{"compound": "CaLa2Ni4Ga2 intermetallic", "space_group": "#12", "method": "DFT-HSE06", "remark": "doubtful: it includes the strain energy of another functional's geometry", "formation energy [eV per atom]": -0.47}
{"compound": "Ru2Al3", "space_group": "I4/mmm", "system": "Ge substituting for Ru, 1 in 10", "method": "DFT-r2SCAN", "lattice constant a [Å]": 3.102, "lattice constant c [Å]": 14.27, "mean distance from the doped site to its 14 nearest neighbours [Å]": 2.843, "change in volume per atom [%]": 1.552}
{"compound": "cadmium tin mercury selenide CdSnHg2Se4", "space_group": "#31", "system": "(110)-oriented surface, film thickness 11.4 Å", "method": "HSE12s", "calculated band gap [eV]": 1.66}
{"compound": "AgCu2 intermetallic", "space_group": "#139", "system": "(101)-oriented surface, film thickness 10.6 Å", "method": "DFT-HSE06", "density of states within about 0.2 eV of the Fermi level [states/eV per atom]": 0.247}
{"compound": "FePd2Cu intermetallic", "space_group": "#123", "method": "EAM (force field)", "remark": "doubtful: it relaxed to a cell whose proportions differ from the given one's by over 8%", "elastic constant C44 [GPa]": 76.69, "Poisson's ratio (Hill average)": 0.369, "longitudinal speed of sound in a polycrystal [km/s]": 4.706, "transverse speed of sound in a polycrystal [km/s]": 2.146, "elastic Debye temperature [K]": 303.1}
{"compound": "W4Rh5Zn intermetallic", "space_group": "#123", "system": "(101)-oriented surface, film thickness 5.4 Å", "method": "DFT-HSE06", "work function [eV]": 4.21}
{"compound": "Ir", "system": "slab cut parallel to the (0001) plane, approximately 13 Å thick, with Pd on the outermost Ir sites", "method": "DFT-r2SCAN", "density of states within about 0.2 eV of the Fermi level [states/eV per atom]": 1.304}
{"compound": "H4MnPO5F", "space_group": "#2", "system": "neutral missing H atom (v_H) (site 2 of 4), 24-atom supercell", "method": "HSE06+SOC", "remark": "doubtful", "calculated widest gap near the Fermi level [eV]": 2.415}
{"compound": "vanadium niobium molybdenum oxide VNbMo2O10", "space_group": "#99", "system": "neutral missing Mo atom (Va_Mo), 28-atom supercell", "method": "DFT-r2SCAN", "mean outward shift of the defect site's first shell of neighbours [Å]": 0.170, "largest shift of a host atom [Å]": 0.335}
{"compound": "Zn2SiO4", "space_group": "#121", "method": "DFT-HSE06", "calculated smallest direct gap [eV]": 5.155, "experiment": "Zn2SiO4 (willemite, R-3): band gap = 5.4 eV"}
{"compound": "Fe4CoNi11 intermetallic", "space_group": "#123", "system": "substitutional Pd impurity at the Ni site (Pd_Ni) (site 1 of 4), 9.09% Pd doping", "method": "DFT-PBEsol", "lattice constant a [Å]": 3.510, "lattice constant c [Å]": 14.16, "mean distance from the doped site to its 12 nearest neighbours [Å]": 2.536, "change in volume per atom [%]": 2.875}
{"compound": "BaPtAl2 intermetallic", "space_group": "#63", "system": "(001)-oriented surface, film thickness 14.6 Å", "method": "DFT-r2SCAN", "surface energy [J/m²]": 1.00}
{"compound": "lanthanum rhodium silver antimonide La2Rh4AgSb3", "space_group": "#115", "system": "substitutional Y impurity at the La site (Y_La), 1 of 8 replaced", "method": "DFT-r2SCAN", "density of states within about 0.4 eV of the Fermi level [states/eV per atom]": 0.568}
{"compound": "rhombohedral double perovskite TaBiBa2O6", "system": "substitutional Pd impurity at the Bi site (Pd_Bi), 1 of 4 replaced", "method": "DFT-PBEsol", "remark": "doubtful", "substitution energy [eV]": 2.49}
{"compound": "BaMg2AgZn intermetallic", "space_group": "#107", "system": "(100)-oriented surface, film thickness 6.8 Å", "method": "DFT-r2SCAN", "surface energy [J/m²]": 0.69}
{"compound": "SrPd2ZnGa intermetallic", "space_group": "#119", "system": "neutral O interstitial defect (O_i), 25-atom supercell", "method": "DFT-r2SCAN", "largest shift of a host atom [Å]": 0.141}
{"compound": "Sc2AsSe", "space_group": "#166", "method": "MACE-MPA-0 (machine-learned potential)", "formation energy [eV per atom]": -1.54}
{"compound": "(10-10) wurtzite BP surface", "system": "film thickness 8.3 Å", "method": "HSE06@PBE", "electron affinity [eV]": 4.06}
{"compound": "Ge2Bi2S5", "space_group": "P-3m1", "method": "DFT (LDA)", "volume [Å³ per atom]": 21.9}
{"compound": "indium selenide In3Se4", "space_group": "#166", "system": "substitutional Be impurity at the In site (Be_In) (3-fold site), 1 of 12 replaced", "method": "r2SCAN+D3(BJ)", "remark": "doubtful", "substitution energy [eV]": -0.06}
{"compound": "Hf5Ni intermetallic", "space_group": "#10", "method": "DFT-r2SCAN", "lattice constant a [Å]": 4.908, "lattice constant b [Å]": 3.211, "lattice constant c [Å]": 8.032, "density [g/cm³]": 13.10, "mean distance to the nearest neighbour [Å]": 2.809, "mean distance from Ni to its 8 nearest neighbours [Å]": 2.773}
{"compound": "Ta2NbAsP2", "space_group": "Amm2", "system": "(010) surface, 19.9 Å film", "method": "MACE-MPA-0 (machine-learned potential)", "surface energy [J/m²]": 2.16}
{"compound": "cobalt nitride Co8N", "space_group": "#225", "system": "(111)-oriented surface, film thickness 8.2 Å", "method": "DFT-PBEsol", "density of states within about 0.2 eV of the Fermi level [states/eV per atom]": 1.029, "spin polarisation near the Fermi level [%]": -45.47, "largest spin moment on one atom [μB]": 1.988}
{"compound": "CrIrPt2 intermetallic", "space_group": "#123", "system": "neutral Ir on the Cr site (Ir_Cr), 32-atom supercell", "method": "DFT-r2SCAN", "density of states within about 0.4 eV of the Fermi level [states/eV per atom]": 1.035, "spin polarisation near the Fermi level [%]": 34.78, "net spin moment of the cell [μB]": 18.5, "largest spin moment on one atom [μB]": 3.060}
{"compound": "YNbSn intermetallic", "space_group": "#129", "system": "(100)-oriented surface, film thickness 4.2 Å", "method": "PBEsol+DMFT", "largest lasting moment of a d shell in the paramagnet [μB]": 0.342, "largest instantaneous moment of a d shell [μB]": 1.811, "mass enhancement of the quasiparticles": 1.133}
{"compound": "hafnium titanium nitride Hf11TiN16", "space_group": "#6", "method": "DFT-PBEsol", "formation energy [eV per atom]": -1.71}
{"compound": "LaHCl2", "space_group": "#160", "system": "neutral missing La atom (v_La), 28-atom supercell", "method": "HSE06+D3(BJ)", "calculated gap between filled and empty levels [eV]": 2.723, "net spin moment of the cell [μB]": 1}
{"compound": "Hf6CuGa2 intermetallic", "space_group": "#189", "system": "substitutional Si impurity at the Ga site (Si_Ga), 1 of 6 replaced", "method": "DFT-PBEsol", "remark": "doubtful", "substitution energy [eV]": -0.76}
{"compound": "CuSc4C2Sb", "space_group": "#187", "method": "DFT-HSE06", "density of states within about 0.4 eV of the Fermi level [states/eV per atom]": 0.424}
{"compound": "ZrTiPd14 intermetallic", "space_group": "#123", "system": "neutral missing Pd atom (v_Pd) (site 5 of 5), 32-atom supercell", "method": "DFT-PBEsol", "density of states within about 0.4 eV of the Fermi level [states/eV per atom]": 0.944}
{"compound": "Mg5TiIr6 intermetallic", "system": "slab cut parallel to the (001) plane, thickness ≈ 13 Å, indexed as {110} in the underlying cubic cell, In substituted for the outermost Mg", "method": "HSE12s", "work function [eV]": 4.21}
{"compound": "hafnium zirconium carbide Hf4ZrC5", "space_group": "#87", "system": "(110)-oriented surface, film thickness 5.2 Å", "method": "PET-OMat-S (machine-learned potential)", "surface energy [J/m²]": 2.69}